{"formula": "monoclinic Y8WSi7O28", "sg": "Cm", "xc": "r2SCAN0", "heat of formation [eV per atom]": -3.45}
{"formula": "monoclinic Tl3BS3", "sg": "P21/m", "xc": "r2SCAN+rVV10", "heat of formation [eV per atom]": -0.51}
{"formula": "tetragonal Sc4Ga2O", "sg": "I4/mmm", "xc": "r²SCAN", "heat of formation [eV per atom]": -1.34}
{"formula": "cubic Ba8LaZr7O24", "sg": "Pm-3m", "xc": "r2SCAN0", "heat of formation [eV per atom]": -3.50}
{"formula": "K2TlGdI6", "sg": "P21/c", "xc": "r²SCAN", "heat of formation [eV per atom]": -1.49}
{"formula": "tetragonal ZrTiAg", "sg": "I4mm", "xc": "r²SCAN", "heat of formation [eV per atom]": -0.05}
{"formula": "hexagonal Pr2NiGe3", "sg": "P6/mmm", "xc": "r²SCAN", "heat of formation [eV per atom]": -0.85}
{"formula": "orthorhombic Ba2ZnP2", "sg": "Ibam", "xc": "r2SCAN+rVV10", "heat of formation [eV per atom]": -1.11}
{"formula": "Ti8BN7", "sg": "Fm-3m", "xc": "r²SCAN", "heat of formation [eV per atom]": -1.78}
{"formula": "hexagonal Nb5Ge3C", "sg": "P63/mcm", "xc": "r²SCAN", "heat of formation [eV per atom]": -0.61}
{"formula": "monoclinic Y2TaC2", "sg": "C2/c", "xc": "r²SCAN", "heat of formation [eV per atom]": -0.56}
{"formula": "hexagonal ScPtSn", "sg": "P-62c", "xc": "r²SCAN", "heat of formation [eV per atom]": -1.08}
{"formula": "tetragonal Ba2IrO4", "sg": "I4/mmm", "xc": "r²SCAN", "heat of formation [eV per atom]": -2.13}
{"formula": "tetragonal Sr2Ca2Bi2O", "sg": "I4/mmm", "xc": "r2SCAN+rVV10", "heat of formation [eV per atom]": -1.80}
{"formula": "tetragonal ordered Mg0.4Cd0.2Zn0.4Se", "sg": "I-4m2", "xc": "r2SCAN+rVV10", "heat of formation [eV per atom]": -1.04}
{"formula": "tetragonal Mn2Pd4AlSn", "sg": "P4/mmm", "xc": "r²SCAN", "heat of formation [eV per atom]": -0.62}